formula  space group  case  functional  result
Fe4Co (10-10) surface  P-3m1  6.3 Å film  HSE06  DOS within ~0.2 eV of EF 0.402 states/eV per atom; spin polarisation of the electronic states near the Fermi level -44.86 %; highest spin moment of any atom 3.194 μB
TiNb2Mo3  P4/mmm  (110) surface, 9.0 Å film  HSE06  DOS within ~0.2 eV of EF 0.757 states/eV per atom
Ti (titanium)  R-3m  (11-20) facet, 7.2 Å film  r2SCAN  DOS within ~0.2 eV of EF 1.204 states/eV per atom
PtSbSe (0 1 0) surface  Pmn21  20.7 Å film  HSEsol  DOS within ~0.2 eV of EF 0.393 states/eV per atom